Calculated properties

C4H12Si (Pnma) | hybrid DFT (HSE06) | theoretical Eg^dir 7.21 eV | theoretical band gap with SOC 7.21 eV
platinum monoboride (I4/mmm, #139) | DFT (r2SCAN) | optical reflectivity R at 450 nm 45 % | optical reflectivity R at 550 nm 40 % | optical reflectivity R at 633 nm 43 % | optical reflectivity R at 650 nm 43 %
Zn2Pt3O8 (C2/m, #12) | DFT (r2SCAN) | electric field gradient Vzz at Zn 1.39 ×10²¹ V/m² | electric field gradient asymmetry η at the zinc nucleus 0.17 | magnitude of CQ(Zn) 4.11 MHz | highest zero-field quadrupole resonance frequency of the Zn nuclei 1.23 MHz
PdAu (C2/m) | DFT (r2SCAN) | Fermi-level density of states g(EF) in the presence of SOC 0.56 per eV per atom